Calculated properties

Within r2SCAN+U, Na5Ni2O7 [C2/m, #12] (remark: the magnetic order is undecided) is found to have a site magnetic moment (max.) of 0.80 Bohr magnetons, a μ0M of 0.06 T, an absolute spin polarisation at the Fermi level of 80 % and a FM stabilisation energy against the most favourable competing order of 1 meV per magnetic atom.
CuF2MnO2 [Cmmm, #65] was studied in r2SCAN+rVV10, where its site magnetic moment (max.) equals 3.24 Bohr magnetons and its absolute spin polarisation at the Fermi level equals 100 %.
Within DFT (r2SCAN), La6Co13Sn [I4/mcm] is found to have a site magnetic moment (max.) of 1.89 Bohr magnetons, a μ0M of 0.64 T, an absolute spin polarisation at the Fermi level of 31 % and a FM stabilisation energy against the most favourable competing order of 12 meV per magnetic atom.
Within DFT (r2SCAN), MnPtO4 [Cmmm] is found to have a site magnetic moment (max.) of 2.42 Bohr magnetons, a μ0M of 0.00 T, an absolute spin polarisation at the Fermi level of 0.0 % and a FM stabilisation energy against the most favourable competing order of -12 meV per magnetic atom.